Crystal & Case & Functional & Remark & Highest filled level relative to the polar Pca21 film's (aligned at the anions) [eV] & Lowest empty level relative to the polar Pca21 film's (aligned at the anions) [eV] \\
\hline
Al-substituted m-phase Hf0.5Zr0.5O2 (P21/c) with an Al cation fraction of 6.25% and a compensating O-vacancy fraction of 1.56% & in-plane lattice fixed to the polar phase's (111) plane at +1% biaxial strain, most stable orientation of this phase, one Hf15Zr15Al2O63 special quasirandom structure & HSE06 on r2SCAN+rVV10 geometries & not checked against measurements; the monoclinic phase is strongly distorted & -0.09 & 0.34 \\
tetragonal (P42/nmc) Hf0.5Zr0.5O2 with Y on 6.25% of the cation sites and compensating vacancies on 1.56% of the O sites & clamped to the polar phase's (001) plane at +1% biaxial strain, in its own lowest orientation, one quasi-random Hf15Zr15Y2O63 cell & HSE06 on r2SCAN+rVV10 geometries & not checked against measurements; the tetragonal cell is distorted, and is tetragonal only on average & -0.07 & 0.74 \\
tetragonal (P42/nmc) ZrO2 with Sc on 6.25% of the cation sites and compensating vacancies on 1.56% of the O sites & clamped to the polar phase's (001) plane at -1% biaxial strain, in its own lowest orientation, one quasi-random Zr30Sc2O63 cell & HSE06 on r2SCAN+rVV10 geometries & not checked against measurements & -0.13 & 0.49 \\
tetragonal (P42/nmc) HfO2 with Al on 6.25% of the cation sites and compensating vacancies on 1.56% of the O sites & clamped to the polar phase's (001) plane at 0% biaxial strain, in its own lowest orientation, one quasi-random Hf30Al2O63 cell & HSE06 on r2SCAN+rVV10 geometries & not checked against measurements; the tetragonal cell is distorted, and is tetragonal only on average & -0.08 & 0.41 \\
strontium-doped ZrO2, antipolar orthorhombic phase (Pbca), 3.12% of cation sites doped, 1.56% of oxygen sites vacant as compensation & in-plane lattice fixed to the polar phase's (111) plane at -3% biaxial strain, most stable orientation of this phase, one Zr31SrO63 special quasirandom structure & HSE06 on r2SCAN+rVV10 geometries & not checked against measurements & -0.10 & 0.22 \\
Ge-doped polar orthorhombic Hf0.5Zr0.5O2 (Pca2₁) with Ge on 6.25% of cation sites & in-plane lattice fixed to the polar phase's (111) plane at +2% biaxial strain, most stable orientation of this phase, one Hf15Zr15Ge2O64 special quasirandom structure & HSE06 on r2SCAN+rVV10 geometries & not checked against measurements & 0.00 & 0.00 \\
P21/c HfO2 with 6.25% of the cations replaced by Ti & in-plane lattice fixed to the polar phase's (111) plane at +3% biaxial strain, most stable orientation of this phase, one Hf30Ti2O64 special quasirandom structure & HSE06 on r2SCAN+rVV10 geometries & not checked against measurements & -0.08 & 0.01 \\
Mg-substituted m-phase HfO2 (P21/c) with a Mg cation fraction of 3.12% and a compensating O-vacancy fraction of 1.56% & in-plane lattice fixed to the polar phase's (001) plane at -3% biaxial strain, most stable orientation of this phase, one Hf31MgO63 special quasirandom structure & HSE06 on r2SCAN+rVV10 geometries & not checked against measurements & -0.06 & 0.13 \\
t-HfO2 (P42/nmc) & lattice-matched to the polar phase's (101) plane under -2% biaxial strain, in its own preferred orientation by energy & HSE06 on r2SCAN+rVV10 geometries & not checked against measurements & -0.07 & 0.13 \\
antipolar orthorhombic (Pbca) Hf0.5Zr0.5O2 with Ca on 3.12% of the cation sites and compensating vacancies on 1.56% of the O sites & clamped to the polar phase's (111) plane at -2% biaxial strain, in its own lowest orientation, one quasi-random Zr16Hf15CaO63 cell & HSE06 on r2SCAN+rVV10 geometries & not checked against measurements & -0.14 & 0.16 \\
antipolar orthorhombic (Pbca) ZrO2 with Gd on 6.25% of the cation sites and compensating vacancies on 1.56% of the O sites & clamped to the polar phase's (001) plane at +3% biaxial strain, in its own lowest orientation, one quasi-random Zr30Gd2O63 cell & HSE06 on r2SCAN+rVV10 geometries & not checked against measurements; 4f levels left out & -0.02 & -0.02 \\
Hf0.5Zr0.5O2 in the monoclinic P21/c phase & in-plane lattice fixed to the polar phase's (111) plane at +3% biaxial strain, most stable orientation of this phase, one Hf16Zr16O64 special quasirandom structure & HSE06 on r2SCAN+rVV10 geometries & not checked against measurements & -0.17 & -0.18 \\
magnesium-doped ZrO2, antipolar orthorhombic phase (Pbca), 3.12% of cation sites doped, 1.56% of oxygen sites vacant as compensation & in-plane lattice fixed to the polar phase's (001) plane at +3% biaxial strain, most stable orientation of this phase, one Zr31MgO63 special quasirandom structure & HSE06 on r2SCAN+rVV10 geometries & not checked against measurements & -0.05 & 0.04 \\
P21/c ZrO2 with 6.25% of the cations replaced by Ti & in-plane lattice fixed to the polar phase's (111) plane at +2% biaxial strain, most stable orientation of this phase, one Zr30Ti2O64 special quasirandom structure & HSE06 on r2SCAN+rVV10 geometries & not checked against measurements & -0.15 & 0.00 \\
Hf0.5Zr0.5O2 in the antipolar Pbca structure with a cation-site Ti doping level of 6.25% & in-plane lattice fixed to the polar phase's (001) plane at +1% biaxial strain, most stable orientation of this phase, one Hf15Zr15Ti2O64 special quasirandom structure & HSE06 on r2SCAN+rVV10 geometries & not checked against measurements & -0.11 & -0.14 \\
Y-substituted m-phase ZrO2 (P21/c) with an Y cation fraction of 6.25% and a compensating O-vacancy fraction of 1.56% & in-plane lattice fixed to the polar phase's (001) plane at +2% biaxial strain, most stable orientation of this phase, one Zr30Y2O63 special quasirandom structure & HSE06 on r2SCAN+rVV10 geometries & not checked against measurements & 0.07 & 0.35 \\
t-ZrO2 (P42/nmc) & lattice-matched to the polar phase's (111) plane under +1% biaxial strain, in its own preferred orientation by energy & HSE06 on r2SCAN+rVV10 geometries & not checked against measurements & -0.21 & -0.01 \\
P21/c HfO2 with 6.25% of the cations replaced by Ce & in-plane lattice fixed to the polar phase's (111) plane at +3% biaxial strain, most stable orientation of this phase, one Hf30Ce2O64 special quasirandom structure & HSE06 on r2SCAN+rVV10 geometries & not checked against measurements & -0.13 & 0.15 \\
tetragonal (P42/nmc) ZrO2 with Ge on 6.25% of the cation sites & clamped to the polar phase's (001) plane at -2% biaxial strain, in its own lowest orientation, one quasi-random Zr30Ge2O64 cell & HSE06 on r2SCAN+rVV10 geometries & not checked against measurements & -0.14 & 0.32 \\
polar orthorhombic (Pca21) HfO2 with Sr on 3.12% of the cation sites and compensating vacancies on 1.56% of the O sites & clamped to the polar phase's (111) plane at -3% biaxial strain, in its own lowest orientation, one quasi-random Hf31SrO63 cell & HSE06 on r2SCAN+rVV10 geometries & not checked against measurements & -0.01 & -0.03 \\
Hf0.5Zr0.5O2 in the antipolar Pbca structure with a cation-site Ce doping level of 6.25% & in-plane lattice fixed to the polar phase's (111) plane at -3% biaxial strain, most stable orientation of this phase, one Hf15Zr15Ce2O64 special quasirandom structure & HSE06 on r2SCAN+rVV10 geometries & not checked against measurements & -0.12 & 0.07 \\
monoclinic (P21/c) ZrO2 with Ce on 6.25% of the cation sites & clamped to the polar phase's (111) plane at +3% biaxial strain, in its own lowest orientation, one quasi-random Zr30Ce2O64 cell & HSE06 on r2SCAN+rVV10 geometries & not checked against measurements & -0.16 & 0.13 \\
O-deficient monoclinic HfO2 (P21/c) with 1.56% of O sites vacant and uncompensated & Hf32O63 cell, energetically most favorable orientation of this phase when held to the polar phase's (111) plane at +2% equibiaxial strain & HSE06 on r2SCAN+rVV10 geometries & not checked against measurements & -0.15 & -0.01 \\
lanthanum-doped Hf0.5Zr0.5O2, antipolar orthorhombic phase (Pbca), 6.25% of cation sites doped, 1.56% of oxygen sites vacant as compensation & in-plane lattice fixed to the polar phase's (001) plane at -3% biaxial strain, most stable orientation of this phase, one Hf15Zr15La2O63 special quasirandom structure & HSE06 on r2SCAN+rVV10 geometries & not checked against measurements & -0.09 & -0.20 \\